Computed values

[r2SCAN+rVV10] RbCr3As3 (space group P21/m, #11), ISPIN = 1: formation enthalpy = -0.17 eV per atom
[r²SCAN] Lu2Os3Ir (space group P63/mmc, #194): formation enthalpy = -0.54 eV per atom